DFT results

| crystal | symmetry | case | functional | result |
|---|---|---|---|---|
| CsAuI4O12 | C2 | N substituting for O (site 3 of 6), 4.17% N | PBEsol | computed ε(lowest unoccupied) − ε(highest occupied) 0.970 eV |
| CaInVF6 | P312 | - | HSE06 | computed ε(lowest unoccupied) − ε(highest occupied) 3.206 eV; maximum spin magnetic moment on a single atom 1.657 μ_B |
| Cd2HgSeTe2 | P3m1 | - | r2SCAN | computed ε(lowest unoccupied) − ε(highest occupied) 0.000 eV |
| SnGe2Si5 | Amm2 | C substituting for Sn, 1 in 4 | GFN1-xTB (tight binding) | computed ε(lowest unoccupied) − ε(highest occupied) 0.000 eV |
| Ag2GaBO4 | I-4 | nickel substituting for silver (Ni_Ag) (site 2 of 2), x_Ni = 25% | HSE06 | computed ε(lowest unoccupied) − ε(highest occupied) 1.002 eV; total spin moment per cell 1 μ_B; maximum spin magnetic moment on a single atom 0.999 μ_B |
| ordered InP0.625Sb0.375 | Cm | neutral antimony antisite on the phosphorus site (Sb_P) (site 1 of 5), calculated in a cell of 32 atoms | HSE06 | computed ε(lowest unoccupied) − ε(highest occupied) 0.051 eV |
| TiRhCuSn | F-43m | hafnium substituting for titanium (Hf_Ti), on 1 of 8 sublattice sites | TM | computed ε(lowest unoccupied) − ε(highest occupied) 0.026 eV |
| Ge3N4 | I41/amd | bismuth substituting for germanium (Bi_Ge) (4-fold site), on 1 of 12 sublattice sites | DD-r2SCANH | computed ε(lowest unoccupied) − ε(highest occupied) 0.000 eV |